Computed values

We ran DFT (r2SCAN) on a neutral O vacancy in RbV4O8 (I4/m) (O-rich) and found that its formation energy is 3.39 eV.
When a neutral Bi monovacancy in Bi3 O1 Se3 (P6$_{3}$/m) (in the bismuth-rich limit) is calculated with r2SCAN+rVV10, the formation energy is -0.36 eV.
When a neutral Hg monovacancy in Be1 Hg1 Se2 (I$\bar{4}$2d) (in the mercury-rich limit) is calculated with r2SCAN+rVV10, the formation energy is 2.35 eV.
We ran r2SCAN+rVV10 on a neutral Te monovacancy in ordered GeTe$_{0.75}$Se$_{0.25}$ (R3m) (in the tellurium-rich limit) and found that its formation energy is 1.81 eV.
When a neutral Ba vacancy in Ba2SnTe3 (C2/c) (Ba-rich) is calculated with r2SCAN+rVV10, the formation energy is 5.77 eV.
When a neutral In monovacancy in In1 Sb1 Si2 Te6 (P312) (in the indium-rich limit) is calculated with r2SCAN+rVV10, the formation energy is 2.67 eV.
When a neutral O monovacancy in Fe1 Ga1 Mn1 O4 (Imma) (in the oxygen-rich limit) is calculated with DFT (r2SCAN), the formation energy is 4.65 eV.
We ran DFT (r2SCAN) on a neutral Sc vacancy in ScPd (Pm-3m) (Sc-rich) and found that its formation energy is 2.17 eV.
We ran DFT (r2SCAN) on a neutral O monovacancy in Ir1 La2 O6 (P2$_{1}$2$_{1}$2$_{1}$) (in the oxygen-rich limit) and found that its formation energy is 2.65 eV.
When a neutral vanadium monovacancy in alpha-Zn$_{2}$V$_{2}$O$_{7}$ (C2/c) (in the vanadium-rich limit) is calculated with DFT (r2SCAN), the formation energy is 12.10 eV.
When a neutral Pt monovacancy in Lu7 Pt3 (P6$_{3}$mc) (in the platinum-rich limit) is calculated with DFT (r2SCAN), the formation energy is 3.51 eV.
We ran DFT (r2SCAN) on a neutral Th monovacancy in Al1 Pd1 Th1 (P$\bar{6}$2m) (in the thorium-rich limit) and found that its formation energy is 3.11 eV.